DFT results

Formula	System	Theory	Remark	Result
adsorbed Ir(CH$_{3}$C(O)CC(CH$_{3}$)O) on Ir(111)	-	RPBE//rev-vdW-DF2	the same calculation in rev-vdW-DF2 missed its lab check	formation energy (against Ir(s), CH4(g), H2O(g) and H2(g)) 8.08 eV
gas-phase reaction RuHBr2 → RuBr + HBr	-	transition-state theory on PBE0-D3(BJ)	not checked against measurements; the saddle lies below the separated products; spin-orbit coupling is treated only roughly	log10 of the high-pressure rate constant in s⁻¹ (200 °C) -7.4; log10 of the high-pressure rate constant in s⁻¹ (300 °C) -3.3; log10 of the high-pressure rate constant in s⁻¹ (400 °C) -0.4
an isolated pair of neutral Ar atoms	lowest electronic state found, relative to the separate atoms	scalar-relativistic r2SCAN	this method missed its lab check on noble gases' repulsion below 80 eV	interaction energy (0.45 Å apart) 1032.3 eV; interaction energy (0.5 Å apart) 782.1 eV; interaction energy (0.6 Å apart) 483.2 eV; interaction energy (0.7 Å apart) 321.7 eV; interaction energy (0.8 Å apart) 215.8 eV; interaction energy (0.9 Å apart) 142.8 eV
InGaZnO$_{4}$ (amorphous, low density, 4.75 g/cm³)	O atom (bonded to 2 In and 2 Zn; 2.98 Å from the defect) at interstitial H (charge +1; as a hydroxyl; nearest metals In at 2.6 Å, In at 2.6 Å, Zn at 2.8 Å, In at 2.8 Å and Zn at 3.0 Å)	r²SCAN	not checked against measurements; a learned potential made the glass; without the cell's charged background, about 0.2 eV higher per unit of positive charge; with the core hole its sign may differ	initial-state O 1s binding-energy shift (relative to its element's mean in the defect-free film) -0.10 eV; initial-state O 1s binding-energy shift (relative to the same atom without the defect) 0.17 eV
adsorbate-free Co(0001)	surface Co atom (bonded to H and 9 Co; level with the adsorbate-free surface's top heavy atom; one of 4 alike) beside reacted SiH3(NiPr2) (split into C6H15NSi (on Co) and 2 × H (on Co)), θ = 1.19 nm⁻²	r2SCAN+rVV10	other products may be lower	bond length Co-H 1.76 Å; shortest bond length Co-Co 2.39 Å; longest bond length Co-Co 2.48 Å
zinc-blende silicon carbide	B replacing C (BC), 3C polytype, charge +1, spin 1, about C3v symmetry, nucleus: C with 4 Si at 1.87 to 1.89 Å, 3.08 Å from the atom with the most spin, mean of 3 alike	HSE06	the ground state is unsure	isotropic ¹³C hyperfine coupling a 1.29 MHz; axial ¹³C hyperfine coupling b (A∥ = a + 2b) 1.63 MHz; net spin on the atom (in its Voronoi cell) 0.028 electrons; net s spin on the atom (in its PAW sphere) 0.001 electrons; net p spin on the atom (in its PAW sphere) 0.017 electrons
the gas-phase dissociative electron attachment e⁻ + AsMe2Ph → AsMe2⁻ + Ph	-	r2SCAN-D4//ωB97X-D3(BJ)	not checked against measurements	thermochemical threshold energy at 0 K 2.38 eV
the gas-phase dissociative ionization e⁻ + GeMeCl → GeMe⁺ + Cl + 2 e⁻	-	B2GP-PLYP-D3(BJ)//ωB97X-D3(BJ)	not checked against measurements	thermochemical threshold energy at 0 K 11.09 eV
2-atom In nucleus on a Ta(110) substrate	most stable structure located, not reacted with the substrate	GGA-PBEsol	the same calculation in r2SCAN+rVV10 missed its lab check	binding energy per atom against isolated adatoms (positive if bound) 0.12 eV; energy to detach one atom as an isolated adatom 0.24 eV; binding energy per atom against free atoms (positive if bound) 3.21 eV
gas-phase ion-pair formation e⁻ + SnMe2(OMe) → SnMe2⁺ + OCH3⁻ + e⁻	-	PBE0-D3(BJ)//ωB97X-D3(BJ)	not checked against measurements	thermochemical threshold energy at 0 K 8.35 eV
clean TiSi$_{2}$(001) with the C54 structure	reaction MoCl5 → MoCl4* + Cl* at a full inhibitor layer of aniline (bound by aniline → C6H6N* + H*; 4.5 per nm²), less one molecule per cell,, 1.57 nm² periodic slab model	rev-vdW-DF2//r2SCAN+rVV10	not checked against measurements; from a constrained structure, not a true saddle; the inhibitors move aside, over an unknown barrier; the slab has a lower form	transition-state energy (relative to the separated reactants) -2.10 eV; activation barrier (from the adsorbed state) -0.12 eV; shift of the transition-state energy by the inhibitor (inhibited less uninhibited surface, each at its best site) 4.70 eV
O vacancy near the interface of HfO$_{2}$ on SiO$_{2}$ on Si(110)	within the amorphous HfO$_{2}$ layer, at a distance of 4.8 Å from its first boundary with SiO$_{2}$ (interface 2), site with 3 nearest-neighbor Hf	HISS	one site in one model; one charge is only metastable; the same calculation in HSE06 missed its lab check	transition level above valence band of Si (+1/0) 1.45 eV